Relaxed structures from a DFT study of Nb on In's site in InP (F-43m)

They can include metastable forms, forms that only their symmetry keeps from distorting, and reference structures, such as a clean host or a free molecule. Many lattices were held, and may come from another functional. Learned potentials proposed many of the starting structures, and made any amorphous part.

A supercell with the defect (107 In, 1 Nb and 108 P atoms, charge +2), relaxed in r2SCAN:
216
Lattice="0 0 17.7201 0 17.7203 0 -17.7203 0 0" pbc="T T T"
In -11.788 0 0
In -5.933 0 0
In -8.861 2.959 0
In -2.969 2.969 0.041
In -5.901 5.901 0.004
In 0 5.933 0
In -14.761 8.86 0
In -8.86 8.86 0
In -2.959 8.86 0
In -11.82 11.82 0.004
In 0 11.788 0.001
In -14.755 14.754 0.04
In -8.86 14.761 0
Nb -17.715 17.718 0.005
P -16.328 1.396 1.391
P -1.393 16.331 1.389
P -10.331 1.478 1.479
P -4.447 1.473 1.472
P -13.306 4.414 1.48
P -7.384 4.431 1.475
P -1.473 4.447 1.473
P -16.242 7.389 1.479
P -10.342 7.378 1.475
P -4.431 7.384 1.475
P -13.289 10.336 1.476
P -7.378 10.342 1.475
P -1.478 10.331 1.479
P -16.247 13.274 1.474
P -10.337 13.289 1.475
P -4.414 13.306 1.48
P -13.275 16.246 1.473
P -7.389 16.242 1.479
In -8.86 0 2.96
In -2.969 0.042 2.968
In -11.809 2.951 2.951
In -5.92 2.964 2.964
In -0.042 2.969 2.968
In -14.769 5.912 2.951
In -8.861 5.908 2.956
In -2.964 5.92 2.963
In -11.812 8.86 2.956
In -5.908 8.861 2.956
In 0 8.86 2.96
In -14.756 11.8 2.964
In -8.86 11.812 2.956
In -2.951 11.809 2.951
In -17.68 14.754 2.967
In -11.801 14.756 2.964
In -5.912 14.769 2.951
In -14.753 17.681 2.967
P -13.307 1.48 4.414
P -7.383 1.475 4.431
P -1.473 1.473 4.446
P -16.241 4.414 4.414
P -10.34 4.428 4.428
P -4.431 4.431 4.431
P -13.292 7.38 4.428
P -7.384 7.384 4.429
P -1.475 7.384 4.431
P -16.245 10.336 4.431
P -10.336 10.336 4.429
P -4.428 10.34 4.428
P -13.288 13.288 4.432
P -7.38 13.292 4.428
P -1.48 13.307 4.413
P -16.246 16.247 4.446
P -10.336 16.245 4.431
P -4.414 16.24 4.414
In -5.9 0.004 5.901
In 0 0 5.932
In -14.77 2.951 5.911
In -8.861 2.956 5.908
In -2.964 2.964 5.92
In -11.813 5.908 5.907
In -5.91 5.91 5.91
In -0.004 5.9 5.9
In -14.764 8.86 5.909
In -8.86 8.86 5.908
In -2.956 8.861 5.908
In -17.716 11.82 5.9
In -11.81 11.81 5.91
In -5.908 11.813 5.907
In -14.756 14.756 5.92
In -8.86 14.764 5.908
In -2.951 14.769 5.911
In -11.82 17.716 5.9
P -16.242 1.478 7.389
P -10.342 1.474 7.378
P -4.431 1.475 7.384
P -13.292 4.428 7.38
P -7.384 4.429 7.384
P -1.475 4.431 7.383
P -16.246 7.378 7.378
P -10.338 7.383 7.383
P -4.429 7.384 7.384
P -13.291 10.336 7.384
P -7.383 10.337 7.383
P -1.474 10.342 7.378
P -16.245 13.289 7.384
P -10.336 13.291 7.384
P -4.428 13.292 7.38
P -13.289 16.245 7.384
P -7.378 16.246 7.378
P -1.478 16.242 7.389
In -14.761 0 8.86
In -8.86 0 8.86
In -2.959 0 8.86
In -11.812 2.956 8.859
In -5.909 2.956 8.86
In 0 2.959 8.86
In -14.765 5.908 8.859
In -8.86 5.908 8.86
In -2.956 5.909 8.86
In -11.812 8.86 8.86
In -5.908 8.86 8.86
In 0 8.86 8.86
In -14.764 11.812 8.86
In -8.86 11.812 8.86
In -2.956 11.812 8.859
In -11.812 14.764 8.86
In -5.909 14.765 8.859
In 0 14.761 8.86
P -13.289 1.475 10.336
P -7.379 1.474 10.342
P -1.479 1.479 10.331
P -16.245 4.431 10.336
P -10.336 4.429 10.336
P -4.428 4.428 10.34
P -13.291 7.384 10.336
P -7.383 7.383 10.337
P -1.474 7.378 10.342
P -16.246 10.342 10.342
P -10.338 10.337 10.337
P -4.429 10.336 10.336
P -13.292 13.292 10.34
P -7.384 13.291 10.336
P -1.475 13.289 10.337
P -16.242 16.242 10.331
P -10.342 16.245 10.342
P -4.431 16.245 10.336
In -11.819 0.004 11.819
In 0 0 11.788
In -14.757 2.964 11.8
In -8.86 2.956 11.811
In -2.952 2.951 11.809
In -17.716 5.901 11.82
In -11.81 5.91 11.81
In -5.908 5.908 11.812
In -14.765 8.861 11.812
In -8.86 8.86 11.812
In -2.956 8.86 11.811
In -11.813 11.813 11.812
In -5.91 11.81 11.81
In -0.004 11.82 11.819
In -14.769 14.769 11.809
In -8.861 14.765 11.812
In -2.964 14.757 11.8
In -5.901 17.716 11.82
P -16.247 1.473 13.274
P -10.337 1.475 13.289
P -4.413 1.479 13.307
P -13.289 4.431 13.289
P -7.38 4.428 13.292
P -1.48 4.413 13.307
P -16.245 7.384 13.289
P -10.336 7.384 13.291
P -4.428 7.38 13.292
P -13.292 10.34 13.292
P -7.384 10.336 13.291
P -1.475 10.337 13.289
P -16.24 13.306 13.306
P -10.34 13.292 13.292
P -4.432 13.289 13.289
P -13.306 16.24 13.306
P -7.384 16.245 13.289
P -1.473 16.247 13.273
In -14.751 0.041 14.751
In -8.861 0 14.761
In -17.678 2.969 14.752
In -11.8 2.964 14.756
In -5.912 2.951 14.769
In -14.756 5.921 14.756
In -8.86 5.909 14.764
In -2.951 5.912 14.769
In -11.812 8.861 14.764
In -5.909 8.86 14.764
In 0 8.861 14.761
In -14.769 11.809 14.769
In -8.861 11.812 14.764
In -2.965 11.8 14.755
In -11.809 14.769 14.77
In -5.921 14.756 14.756
In -0.041 14.751 14.751
In -2.967 17.678 14.753
P -13.273 1.473 16.247
P -7.389 1.479 16.241
P -16.247 4.447 16.247
P -10.337 4.431 16.245
P -4.413 4.413 16.24
P -13.289 7.384 16.245
P -7.378 7.378 16.246
P -1.479 7.389 16.241
P -16.242 10.331 16.242
P -10.342 10.342 16.246
P -4.431 10.337 16.245
P -13.307 13.307 16.241
P -7.384 13.289 16.245
P -1.473 13.273 16.247
P -10.331 16.242 16.242
P -4.446 16.247 16.247
P -1.383 1.384 16.338
P -16.332 16.331 16.325
In -14.751 2.969 17.678
In -11.82 5.901 17.716
In -5.901 11.82 17.716
In -2.968 14.751 17.678
